{"compound": "WC-type niobium nitride", "system": "Pd dopant on a Nb site, substituted fraction x = 1/18", "method": "SOGGA", "remark": "doubtful: it includes the strain energy of another functional's geometry", "substitutional energy [eV]": 4.0}
{"compound": "zinc metasilicate (ZnSiO3)", "space_group": "#72", "system": "Sn dopant on a Zn site, substituted fraction x = 1/8", "method": "PET-OMat-S (machine-learned potential)", "substitutional energy [eV]": 1.5}
{"compound": "AlSc3N2", "space_group": "#194", "system": "P dopant on a N site, substituted fraction x = 1/16", "method": "r2SCAN", "substitutional energy [eV]": 3.1}
{"compound": "Sn2Hf3S3Se7", "space_group": "#156", "system": "Sb dopant on a S site (site 2 of 3), substituted fraction x = 1/9", "method": "PBEsol", "remark": "doubtful: it includes the strain energy of another functional's geometry", "substitutional energy [eV]": 3.1}
{"compound": "antiperovskite Rb3AuO", "space_group": "Pm-3m", "system": "Ag substituting for Au, 1 in 7", "method": "r2SCAN", "substitutional energy [eV]": 0.9}
{"compound": "In2Ni3Se2", "space_group": "#166", "system": "N dopant on a Se site, substituted fraction x = 1/8", "method": "HSE06", "substitutional energy [eV]": 1.9}
{"compound": "diiron boride (Fe2B)", "space_group": "#140", "system": "Cu dopant on a Fe site, substituted fraction x = 1/16", "method": "PBEsol", "substitutional energy [eV]": 1.1}
{"compound": "Ge2SeTe", "space_group": "R3m", "system": "As substituting for Te, 1 in 7", "method": "HSE06", "remark": "doubtful: it includes the strain energy of another functional's geometry", "substitutional energy [eV]": 0.6}
{"compound": "B1 lead sulfide", "system": "As dopant on a Pb site, substituted fraction x = 1/16", "method": "LDA", "remark": "doubtful: it includes the strain energy of another functional's geometry", "substitutional energy [eV]": 1.8}
{"compound": "FeNbO4", "space_group": "C2/m", "system": "N substituting for O (site 2 of 4), 1 in 24", "method": "r2SCAN+rVV10", "remark": "not the ground state; doubtful: it includes the strain energy of another functional's geometry", "substitutional energy [eV]": 4.4}
{"compound": "SbTe", "space_group": "#164", "system": "I dopant on a Te site (site 2 of 3), substituted fraction x = 1/24", "method": "rev-vdW-DF2", "remark": "doubtful", "substitutional energy [eV]": 0.1}
{"compound": "Pb2Sn2HgS5", "space_group": "Cm", "system": "Cl substituting for S (site 5 of 5), 1 in 15", "method": "PBEsol", "substitutional energy [eV]": -0.2}
{"compound": "molybdenum diphosphide (MoP2)", "space_group": "#36", "system": "Se dopant on a Mo site, substituted fraction x = 1/12", "method": "PET-OMat-S (machine-learned potential)", "substitutional energy [eV]": 4.1}
{"compound": "AlB2-type chromium diboride", "system": "Ti dopant on a Cr site, substituted fraction x = 1/8", "method": "PBEsol", "remark": "doubtful", "substitutional energy [eV]": -2.3}
{"compound": "Al2Ta3C", "space_group": "#213", "system": "Be dopant on an Al site, substituted fraction x = 1/8", "method": "r2SCAN", "substitutional energy [eV]": 0.5}
{"compound": "Sn3TiS6Se2", "space_group": "#5", "system": "I dopant on a Se site, substituted fraction x = 1/4", "method": "SCAN+rVV10", "remark": "doubtful: it includes the strain energy of another functional's geometry", "substitutional energy [eV]": -0.3}
{"compound": "Ag2Au3Sr", "space_group": "#191", "system": "Li dopant on an Au site, substituted fraction x = 1/18", "method": "r2SCAN+D4+SOC", "remark": "doubtful: it includes the strain energy of another functional's geometry", "substitutional energy [eV]": -0.2}
{"compound": "Sc4As3Te", "space_group": "#65", "system": "Zr dopant on a Sc site (next to 5 As and 1 Te), substituted fraction x = 1/16", "method": "r2SCAN+SOC", "remark": "doubtful: it includes the strain energy of another functional's geometry", "substitutional energy [eV]": 0.8}
{"compound": "Al2Pd", "space_group": "#225", "system": "Pt dopant on an Al site, substituted fraction x = 1/32", "method": "optB86b-vdW", "remark": "doubtful: it includes the strain energy of another functional's geometry", "substitutional energy [eV]": 0.6}
{"compound": "Ga2ZnSc3", "space_group": "#164", "system": "Pb dopant on a Ga site (site 2 of 3), substituted fraction x = 1/12", "method": "PBEsol", "substitutional energy [eV]": 0.7}
{"compound": "majindeite (Mo3Mg2O8)", "system": "Cu dopant on a Mg site (6-fold site), substituted fraction x = 1/4", "method": "r2SCAN", "remark": "doubtful: a label or description may not fit the structure that was computed", "substitutional energy [eV]": 5.3}
{"compound": "1T-hafnium diselenide", "system": "Pb dopant on a Hf site, substituted fraction x = 1/9", "method": "r2SCAN+rVV10", "remark": "doubtful", "substitutional energy [eV]": 4.7}
{"compound": "PtAl8", "space_group": "I4/mmm", "system": "Ni substituting for Pt, 1 in 8", "method": "r2SCAN", "substitutional energy [eV]": 1.2}
{"compound": "TlAgLi2Cl6", "space_group": "#146", "system": "Sn dopant on a Tl site, substituted fraction x = 1/4", "method": "r2SCAN", "substitutional energy [eV]": -0.6}
{"compound": "MoV2Se6", "space_group": "#2", "system": "W dopant on a Mo site, substituted fraction x = 1/4", "method": "r2SCAN+D3(BJ)", "substitutional energy [eV]": 0.4}
{"compound": "famatinite Cu3SbS4", "space_group": "I-42m", "system": "Ge substituting for S, 1 in 16", "method": "LDA", "remark": "doubtful: it includes the strain energy of another functional's geometry", "substitutional energy [eV]": 1.5}
{"compound": "orthorhombic CuGeO3", "space_group": "Pmma", "system": "Cl substituting for O (3-fold site), 1 in 24", "method": "mBEEF", "remark": "not the ground state; doubtful: it includes the strain energy of another functional's geometry", "substitutional energy [eV]": 2.0}
{"compound": "epsilon-indium monoselenide", "space_group": "#187", "system": "Al dopant on an In site (site 2 of 2), substituted fraction x = 1/16", "method": "PET-OMat-S+D3(BJ) (machine-learned potential)", "substitutional energy [eV]": -0.3}
{"compound": "EuCuGa3", "space_group": "I4mm", "system": "Si substituting for Ga (5-fold site), 1 in 15", "method": "r2SCAN", "remark": "not the ground state", "substitutional energy [eV]": 0.0}
{"compound": "BiSc2SbTe6", "space_group": "#1", "system": "Y dopant on a Sc site (site 2 of 2), substituted fraction x = 1/6", "method": "r2SCAN+rVV10", "remark": "doubtful: it includes the strain energy of another functional's geometry", "substitutional energy [eV]": -0.5}
{"compound": "SnGe6Si", "space_group": "#156", "system": "Bi dopant on a Ge site (site 8 of 12), substituted fraction x = 1/36", "method": "vdW-DF2", "substitutional energy [eV]": 0.9}
{"compound": "defect chalcopyrite ZnGa2Se4", "space_group": "I-4", "system": "Cu substituting for Zn, 1 in 5", "method": "HSE06", "remark": "doubtful: it includes the strain energy of another functional's geometry", "substitutional energy [eV]": 2.1}